First-principles data

According to r²SCAN, the 193Ir Mössbauer parameters of scandium zirconium iridium telluride Sc3Zr3IrTe2 (P-62m) has an Ir quadrupole splitting of 5.88 mm/s, a V_zz at the Ir nucleus of 38.1 ×10²¹ V/m² and an electric field gradient asymmetry η at the iridium nucleus of 0.00.
According to r²SCAN, the 193Ir Mössbauer parameters of iridium palladium silicide IrPdSi2 (Pmc21) has an Ir quadrupole splitting of 2.12 mm/s, a V_zz at the Ir nucleus of 13.7 ×10²¹ V/m² and an electric field gradient asymmetry η at the iridium nucleus of 0.14.
According to r²SCAN, the 193Ir Mössbauer parameters of Ba8IrPt2Au intermetallic (Cmmm) has an Ir quadrupole splitting of 0.25 mm/s, a V_zz at the Ir nucleus of 1.58 ×10²¹ V/m² and an electric field gradient asymmetry η at the iridium nucleus of 0.53.
According to r²SCAN, the 197Au Mössbauer parameters of TiRh2Au intermetallic (P4/mmm) has an Au quadrupole splitting of -0.69 mm/s, a V_zz at the Au nucleus of -6.54 ×10²¹ V/m² and an electric field gradient asymmetry η at the gold nucleus of 0.00.
According to r²SCAN, the 193Ir Mössbauer spectrum of Ti4NbIr (C2/m) has an Ir quadrupole splitting of 1.09 mm/s, a V_zz at the Ir nucleus of 6.24 ×10²¹ V/m² and an electric field gradient asymmetry η at the iridium nucleus of 0.91.
At the r²SCAN level, the 193Ir Mössbauer parameters of yttrium iridium germanide Y2IrGe (P21/m) shows an Ir quadrupole splitting of 5.83 mm/s, a V_zz at the Ir nucleus of 36.3 ×10²¹ V/m² and an electric field gradient asymmetry η at the iridium nucleus of 0.51.
According to r²SCAN, the 197Au Mössbauer parameters of barium gold silicide Ba8Au3Si43 (R32) has an Au quadrupole splitting of 0.24 mm/s, a V_zz at the Au nucleus of 2.29 ×10²¹ V/m² and an electric field gradient asymmetry η at the gold nucleus of 0.16.
According to r²SCAN, the 197Au Mössbauer parameters of Sc3Au2Zn4 intermetallic (C2/m) has an Au quadrupole splitting of 3.73 mm/s, a V_zz at the Au nucleus of 35.1 ×10²¹ V/m² and an electric field gradient asymmetry η at the gold nucleus of 0.09.
At the r²SCAN level, the 197Au Mössbauer parameters of lanthanum gold sulfide LaAuS2 (Pbcm) shows an Au quadrupole splitting of 4.88 mm/s, a V_zz at the Au nucleus of 41.9 ×10²¹ V/m² and an electric field gradient asymmetry η at the gold nucleus of 0.79.
At the r²SCAN level, the 193Ir Mössbauer parameters of nickel iridium indium boride NiIr2InB (P4/mmm) shows an Ir quadrupole splitting of -3.18 mm/s, a V_zz at the Ir nucleus of -20.4 ×10²¹ V/m² and an electric field gradient asymmetry η at the iridium nucleus of 0.26.
According to r2SCAN+rVV10, the 193Ir Mössbauer parameters of iron iridium antimonide FeIrSb6 (C2/m) has an Ir quadrupole splitting of -0.31 mm/s, a V_zz at the Ir nucleus of -1.89 ×10²¹ V/m² and an electric field gradient asymmetry η at the iridium nucleus of 0.58.
According to r²SCAN, the 193Ir Mössbauer parameters of TlIr(SO4)2 (P-3) has an Ir quadrupole splitting of -0.63 mm/s, a V_zz at the Ir nucleus of -4.07 ×10²¹ V/m² and an electric field gradient asymmetry η at the iridium nucleus of 0.00.
At the r2SCAN+rVV10 level, the 193Ir Mössbauer parameters of ruthenium iridium antimonide RuIrSb6 (C2/m) shows an Ir quadrupole splitting of 1.02 mm/s, a V_zz at the Ir nucleus of 6.58 ×10²¹ V/m² and an electric field gradient asymmetry η at the iridium nucleus of 0.19.
At the r²SCAN level, the 197Au Mössbauer parameters of SrMgAu2Al2 intermetallic (P-3m1) shows an Au quadrupole splitting of 1.42 mm/s, a V_zz at the Au nucleus of 13.4 ×10²¹ V/m² and an electric field gradient asymmetry η at the gold nucleus of 0.00.
At the r²SCAN level, the 193Ir Mössbauer parameters of calcium titanium iridium silicide CaTiIr2Si (I-4m2) shows an Ir quadrupole splitting of -5.40 mm/s, a V_zz at the Ir nucleus of -32.5 ×10²¹ V/m² and an electric field gradient asymmetry η at the iridium nucleus of 0.69.
At the r2SCAN+rVV10 level, the 197Au Mössbauer spectrum of KCeAuS3 (Cmcm) shows an Au quadrupole splitting of -1.94 mm/s, a V_zz at the Au nucleus of -18.1 ×10²¹ V/m² and an electric field gradient asymmetry η at the gold nucleus of 0.25.